Calculated properties

the K + Rb system (two neutral atoms in free space) (lowest electronic state found, relative to the separated-atom limit) was studied in scalar-relativistic ωB97M-V (remark: not checked against measurements), where its pair interaction energy at an interatomic distance of 0.6 Å equals 751.5 eV, its pair interaction energy at an interatomic distance of 0.7 Å equals 474.6 eV, its pair interaction energy at an interatomic distance of 0.8 Å equals 314.8 eV, its pair interaction energy at an interatomic distance of 0.9 Å equals 212.2 eV, its pair interaction energy at an interatomic distance of 1 Å equals 144.2 eV and its pair interaction energy at an interatomic distance of 1.1 Å equals 100.2 eV. an isolated pair of neutral Li and Mn atoms (lowest electronic state found, relative to the separate atoms) was studied in scalar-relativistic CCSD(T) (remark: not checked against measurements; less sure, as one determinant describes the pair poorly), where its pair interaction energy at an interatomic distance of 1.3 Å equals 6.424 eV, its pair interaction energy at an interatomic distance of 1.4 Å equals 4.899 eV, its pair interaction energy at an interatomic distance of 1.5 Å equals 3.797 eV and its pair interaction energy at an interatomic distance of 1.6 Å equals 2.960 eV. the Ag + Hg system (two neutral atoms in free space) (lowest electronic state found, relative to the separated-atom limit) was studied in scalar-relativistic r²SCAN (remark: not checked against measurements), where its pair interaction energy at an interatomic distance of 2.6 Å equals -0.373 eV. the Ca + Br system (two neutral atoms in free space) (lowest electronic state found, relative to the separated-atom limit) was studied in scalar-relativistic CCSD(T) (remark: not checked against measurements), where its pair interaction energy at an interatomic distance of 1.6 Å equals 12.76 eV, its pair interaction energy at an interatomic distance of 1.8 Å equals 4.166 eV, its pair interaction energy at an interatomic distance of 2 Å equals -0.291 eV and its pair interaction energy at an interatomic distance of 2.2 Å equals -2.433 eV. Within scalar-relativistic Hartree-Fock, the Mg + In system (two neutral atoms in free space) (lowest electronic state found, relative to the separated-atom limit) (remark: not checked against measurements) is found to have a pair interaction energy at an interatomic distance of 0.2 Å of 10565.0 eV, a pair interaction energy at an interatomic distance of 0.25 Å of 6498.3 eV, a pair interaction energy at an interatomic distance of 0.3 Å of 4298.3 eV, a pair interaction energy at an interatomic distance of 0.35 Å of 3002.5 eV, a pair interaction energy at an interatomic distance of 0.4 Å of 2140.3 eV and a pair interaction energy at an interatomic distance of 0.45 Å of 1540.2 eV. Within scalar-relativistic ωB97M-V, the Ru + Hg system (two neutral atoms in free space) (lowest electronic state found, relative to the separated-atom limit) (remark: not checked against measurements) is found to have a pair interaction energy at an interatomic distance of 1.5 Å of 33.82 eV, a pair interaction energy at an interatomic distance of 1.6 Å of 22.52 eV, a pair interaction energy at an interatomic distance of 1.8 Å of 9.655 eV, a pair interaction energy at an interatomic distance of 2 Å of 3.638 eV, a pair interaction energy at an interatomic distance of 2.2 Å of 1.112 eV and a pair interaction energy at an interatomic distance of 2.4 Å of 0.187 eV. the Tc + I system (two neutral atoms in free space) (lowest electronic state found, relative to the separated-atom limit) was studied in scalar-relativistic LDA (remark: not checked against measurements), where its pair interaction energy at an interatomic distance of 0.35 Å equals 8682.5 eV, its pair interaction energy at an interatomic distance of 0.4 Å equals 5977.3 eV, its pair interaction energy at an interatomic distance of 0.45 Å equals 4308.4 eV, its pair interaction energy at an interatomic distance of 0.5 Å equals 3205.2 eV, its pair interaction energy at an interatomic distance of 0.6 Å equals 1832.7 eV and its pair interaction energy at an interatomic distance of 0.7 Å equals 1056.1 eV. the Be + Tl system (two neutral atoms in free space) (lowest electronic state found, relative to the separated-atom limit) was studied in scalar-relativistic CCSD(T) (remark: not checked against measurements; lacks spin-orbit coupling, which matters here), where its pair interaction energy at an interatomic distance of 2.2 Å equals -0.051 eV and its pair interaction energy at an interatomic distance of 2.4 Å equals -0.328 eV. Within scalar-relativistic ωB97M-V, the Rh + Tl system (two neutral atoms in free space) (lowest electronic state found, relative to the separated-atom limit) (remark: not checked against measurements) is found to have a pair interaction energy at an interatomic distance of 0.4 Å of 8154.1 eV, a pair interaction energy at an interatomic distance of 0.45 Å of 5686.4 eV, a pair interaction energy at an interatomic distance of 0.5 Å of 4085.7 eV, a pair interaction energy at an interatomic distance of 0.6 Å of 2262.2 eV, a pair interaction energy at an interatomic distance of 0.7 Å of 1306.2 eV and a pair interaction energy at an interatomic distance of 0.8 Å of 769.1 eV. Within scalar-relativistic MP2, the C + Mo system (two neutral atoms in free space) (lowest electronic state found, relative to the separated-atom limit) (remark: not checked against measurements) is found to have a pair interaction energy at an interatomic distance of 0.9 Å of 59.02 eV, a pair interaction energy at an interatomic distance of 1 Å of 30.94 eV, a pair interaction energy at an interatomic distance of 1.1 Å of 14.96 eV, a pair interaction energy at an interatomic distance of 1.2 Å of 5.581 eV, a pair interaction energy at an interatomic distance of 1.3 Å of 0.062 eV and a pair interaction energy at an interatomic distance of 1.4 Å of -3.097 eV. the As + Pb system (two neutral atoms in free space) (lowest electronic state found, relative to the separated-atom limit) was studied in scalar-relativistic CCSD(T) (remark: not checked against measurements; less sure, as one determinant describes the pair poorly), where its pair interaction energy at an interatomic distance of 0.7 Å equals 998.8 eV. the He + Ge system (two neutral atoms in free space) (lowest electronic state found, relative to the separated-atom limit) was studied in scalar-relativistic Hartree-Fock (remark: not checked against measurements), where its pair interaction energy at an interatomic distance of 2.2 Å equals 0.201 eV and its pair interaction energy at an interatomic distance of 2.4 Å equals 0.104 eV. Within scalar-relativistic Hartree-Fock, the Na + Ta system (two neutral atoms in free space) (lowest electronic state found, relative to the separated-atom limit) (remark: not checked against measurements) is found to have a pair interaction energy at an interatomic distance of 0.25 Å of 7660.8 eV, a pair interaction energy at an interatomic distance of 0.3 Å of 4896.7 eV, a pair interaction energy at an interatomic distance of 0.35 Å of 3246.4 eV, a pair interaction energy at an interatomic distance of 0.4 Å of 2245.0 eV, a pair interaction energy at an interatomic distance of 0.45 Å of 1603.3 eV and a pair interaction energy at an interatomic distance of 0.5 Å of 1167.3 eV. Within scalar-relativistic ωB97M-V, the Ar + Ba system (two neutral atoms in free space) (lowest electronic state found, relative to the separated-atom limit) (remark: not checked against measurements) is found to have a pair interaction energy at an interatomic distance of 0.25 Å of 10268.1 eV, a pair interaction energy at an interatomic distance of 0.3 Å of 6703.0 eV, a pair interaction energy at an interatomic distance of 0.35 Å of 4520.2 eV, a pair interaction energy at an interatomic distance of 0.4 Å of 3180.6 eV, a pair interaction energy at an interatomic distance of 0.45 Å of 2319.0 eV and a pair interaction energy at an interatomic distance of 0.5 Å of 1736.8 eV. Within scalar-relativistic PBE0, the P + Os system (two neutral atoms in free space) (lowest electronic state found, relative to the separated-atom limit) (remark: not checked against measurements) is found to have a pair interaction energy at an interatomic distance of 0.6 Å of 877.5 eV, a pair interaction energy at an interatomic distance of 0.7 Å of 517.8 eV and a pair interaction energy at an interatomic distance of 0.8 Å of 316.5 eV. Within scalar-relativistic Hartree-Fock, the Y + Rh system (two neutral atoms in free space) (lowest electronic state found, relative to the separated-atom limit) (remark: not checked against measurements) is found to have a pair interaction energy at an interatomic distance of 0.3 Å of 10496.5 eV, a pair interaction energy at an interatomic distance of 0.35 Å of 7137.8 eV, a pair interaction energy at an interatomic distance of 0.4 Å of 5071.7 eV, a pair interaction energy at an interatomic distance of 0.45 Å of 3556.1 eV, a pair interaction energy at an interatomic distance of 0.5 Å of 2562.4 eV and a pair interaction energy at an interatomic distance of 0.6 Å of 1444.9 eV. an isolated pair of neutral Mg and Sb atoms (lowest electronic state found, relative to the separate atoms) was studied in scalar-relativistic CCSD(T) (remark: not checked against measurements), where its pair interaction energy at an interatomic distance of 1.2 Å equals 46.65 eV, its pair interaction energy at an interatomic distance of 1.3 Å equals 32.37 eV, its pair interaction energy at an interatomic distance of 1.4 Å equals 22.96 eV, its pair interaction energy at an interatomic distance of 1.5 Å equals 16.49 eV, its pair interaction energy at an interatomic distance of 1.6 Å equals 11.72 eV and its pair interaction energy at an interatomic distance of 1.8 Å equals 5.662 eV. the B + C system (two neutral atoms in free space) (lowest electronic state found, relative to the separated-atom limit) was studied in scalar-relativistic PBE0 (remark: not checked against measurements), where its pair interaction energy at an interatomic distance of 1.2 Å equals -2.928 eV. the Cl + Fe system (two neutral atoms in free space) (lowest electronic state found, relative to the separated-atom limit) was studied in scalar-relativistic ωB97M-V (remark: not checked against measurements), where its pair interaction energy at an interatomic distance of 0.2 Å equals 8445.8 eV, its pair interaction energy at an interatomic distance of 0.25 Å equals 5311.2 eV, its pair interaction energy at an interatomic distance of 0.3 Å equals 3474.9 eV, its pair interaction energy at an interatomic distance of 0.35 Å equals 2351.1 eV, its pair interaction energy at an interatomic distance of 0.4 Å equals 1633.0 eV and its pair interaction energy at an interatomic distance of 0.45 Å equals 1168.7 eV. an isolated pair of neutral Rb and Lu atoms (lowest electronic state found, relative to the separate atoms) was studied in scalar-relativistic LDA (remark: not checked against measurements), where its pair interaction energy at an interatomic distance of 1.4 Å equals 42.75 eV, its pair interaction energy at an interatomic distance of 1.5 Å equals 29.66 eV, its pair interaction energy at an interatomic distance of 1.6 Å equals 20.72 eV, its pair interaction energy at an interatomic distance of 1.8 Å equals 10.22 eV, its pair interaction energy at an interatomic distance of 2 Å equals 5.104 eV and its pair interaction energy at an interatomic distance of 2.2 Å equals 2.562 eV. Within scalar-relativistic ωB97M-V, an isolated pair of neutral Si and Co atoms (lowest electronic state found, relative to the separate atoms) (remark: not checked against measurements) is found to have a pair interaction energy at an interatomic distance of 1.1 Å of 32.25 eV, a pair interaction energy at an interatomic distance of 1.2 Å of 19.69 eV, a pair interaction energy at an interatomic distance of 1.3 Å of 11.83 eV, a pair interaction energy at an interatomic distance of 1.4 Å of 6.817 eV, a pair interaction energy at an interatomic distance of 1.5 Å of 3.270 eV and a pair interaction energy at an interatomic distance of 1.6 Å of 0.962 eV. Within scalar-relativistic Hartree-Fock, the Na + Rh system (two neutral atoms in free space) (lowest electronic state found, relative to the separated-atom limit) (remark: not checked against measurements) is found to have a pair interaction energy at an interatomic distance of 0.2 Å of 9188.9 eV, a pair interaction energy at an interatomic distance of 0.25 Å of 5647.3 eV, a pair interaction energy at an interatomic distance of 0.3 Å of 3684.3 eV, a pair interaction energy at an interatomic distance of 0.35 Å of 2540.0 eV, a pair interaction energy at an interatomic distance of 0.4 Å of 1827.4 eV and a pair interaction energy at an interatomic distance of 0.45 Å of 1332.9 eV. Within scalar-relativistic PBE0, the Mg + Te system (two neutral atoms in free space) (lowest electronic state found, relative to the separated-atom limit) (remark: not checked against measurements) is found to have a pair interaction energy at an interatomic distance of 2 Å of 0.325 eV, a pair interaction energy at an interatomic distance of 2.2 Å of -1.096 eV and a pair interaction energy at an interatomic distance of 2.4 Å of -1.524 eV. an isolated pair of neutral Kr and Nb atoms (lowest electronic state found, relative to the separate atoms) was studied in scalar-relativistic CCSD(T) (remark: not checked against measurements), where its pair interaction energy at an interatomic distance of 2.6 Å equals 0.125 eV and its pair interaction energy at an interatomic distance of 2.8 Å equals -0.013 eV.